Calculated properties

1. SnO₂ (tin(IV) oxide) [C2/m]: hybrid DFT (HSE06) magnetic moment per atom 0.00 Bohr magnetons per atom
2. Ba₄O(O₂)₃ [P4mm]: PBE0 magnetic moment per atom 0.00 Bohr magnetons per atom
3. Mn₇Ni₂Al₇ [Pmm2]: DFT (r2SCAN) (remark: the magnetic order is undecided) magnetic moment per atom 0.93 Bohr magnetons per atom
4. Zr₃SiC₂ [P6₃/mmc]: DFT (r2SCAN) magnetic moment per atom 0.00 Bohr magnetons per atom
5. FeAl₁₂Mo₁₁O₃₆ [Cm]: r2SCAN+U (remark: the magnetic order is undecided) magnetic moment per atom 0.00 Bohr magnetons per atom
6. K3Au [Cmce]: r2SCAN+rVV10 magnetic moment per atom 0.00 Bohr magnetons per atom
7. HfTaN₂ [P4/mmm]: DFT (r2SCAN) magnetic moment per atom 0.00 Bohr magnetons per atom
8. Co2Sb3As [P21]: r2SCAN+rVV10 magnetic moment per atom 0.00 Bohr magnetons per atom
9. Rb₃Ac₂AuS₄ [P2₁/c]: DFT (r2SCAN) magnetic moment per atom 0.00 Bohr magnetons per atom
10. Cu6PtO8 [Immm]: DFT (r2SCAN) magnetic moment per atom 0.00 Bohr magnetons per atom
11. Ba5SrMg2Si4O16 [P2]: DFT (r2SCAN) magnetic moment per atom 0.00 Bohr magnetons per atom
12. CsSc₄Ir₁₂Zn₂Sn₂ [P4/mmm]: DFT (r2SCAN) magnetic moment per atom 0.00 Bohr magnetons per atom
13. Sr3MgCdAs2Se2 [P63mc]: r2SCAN+rVV10 magnetic moment per atom 0.00 Bohr magnetons per atom
14. Cu2Ti5O11 [P-1]: r2SCAN+U magnetic moment per atom 0.00 Bohr magnetons per atom
15. Cu12Sb3AsS16 [Amm2]: DFT (r2SCAN) magnetic moment per atom 0.00 Bohr magnetons per atom
16. ZnBeSi₂N₄ [I-4]: hybrid DFT (HSE06) magnetic moment per atom 0.00 Bohr magnetons per atom
17. LaCu₉Cd₂ [P6₃/mmc]: DFT (r2SCAN) magnetic moment per atom 0.00 Bohr magnetons per atom
18. Sr₁₇In₂Sn₁₇O₃₆ [Pm]: HSE06+D3 magnetic moment per atom 0.00 Bohr magnetons per atom
19. MoS₈ [P-1]: r2SCAN+D4 magnetic moment per atom 0.00 Bohr magnetons per atom
20. Nb₂Mo₂MnBeAlSi [Fmmm]: DFT (r2SCAN) magnetic moment per atom 0.00 Bohr magnetons per atom
21. CsCu₄Sb₃ [P4/mmm]: r2SCAN+rVV10 magnetic moment per atom 0.00 Bohr magnetons per atom
22. Ni₃SnGe [R-3m]: DFT (r2SCAN) magnetic moment per atom 0.00 Bohr magnetons per atom
23. Ag2SnTe2Se [Cmc21]: r2SCAN+rVV10 magnetic moment per atom 0.00 Bohr magnetons per atom
24. Ti6RuTe2 [P-62m]: DFT (r2SCAN) magnetic moment per atom 0.00 Bohr magnetons per atom